Computed values

PET-OMat corrected by r2SCAN, by heating in classical dynamics predicts that vanadium molybdenum fluoride (VMoF₆) (space group C2/m, monoclinic) has a first structural phase transition temperature (change in average-structure symmetry, MD with a DFT-corrected MLIP) of 75 K.